Calculated properties

HSE06, as a correction to r2SCAN+rVV10 run on seligmannite PbCuAsS3, (110)-oriented surface finished: ionisation energy calculated with HSE06 = 5.66 eV, electron affinity (EA) from the HSE06 hybrid functional = 3.96 eV
HSE06, with the vacuum from r2SCAN+rVV10 run on lithium lead fluoride (Li2PbF6) (P-31m, trigonal), (0001)-oriented surface finished: ionisation energy calculated with HSE06 = 11.23 eV, electron affinity (EA) from the HSE06 hybrid functional = 5.95 eV
HSE06, with the vacuum from r2SCAN+rVV10 run on thallium copper hafnium selenide (TlCuHfSe3) (Cmcm, orthorhombic), (010)-oriented surface finished: ionisation energy calculated with HSE06 = 4.26 eV, HSE06 electron affinity of the most stable surface = 3.01 eV
HSE06, with the vacuum from r2SCAN+rVV10 run on thallium tungsten selenide (Tl2WSe4) (C222, orthorhombic), (001)-oriented surface finished: ionisation energy calculated with HSE06 = 5.41 eV, HSE06 electron affinity of the most stable surface = 4.10 eV
HSE06, with the vacuum from r2SCAN+rVV10 run on sodium yttrium cadmium fluoride (NaYCdF6) (P3, trigonal), (11-20)-oriented surface, against: GaAs finished: ionisation energy calculated with HSE06 = 10.22 eV, electron affinity (EA) from the HSE06 hybrid functional = 2.66 eV
HSE06, with the vacuum from r2SCAN+rVV10 run on HfSnO4 (Cmmm), (010) surface finished: ionisation energy calculated with HSE06 = 8.68 eV, electron affinity (EA) from the HSE06 hybrid functional = 4.51 eV
HSE06, with the vacuum from r2SCAN+rVV10 run on mercury chloride (HgCl2) (P-3m1, trigonal), (0001)-oriented surface finished: ionisation energy calculated with HSE06 = 8.48 eV, HSE06 electron affinity of the most stable surface = 5.16 eV
HSE06, with the vacuum from r2SCAN+rVV10 run on Al4 P3 S2 Tl1 (P-4m2, tetragonal), (001)-oriented surface finished: ionisation energy calculated with HSE06 = 4.41 eV, HSE06 electron affinity of the most stable surface = 2.07 eV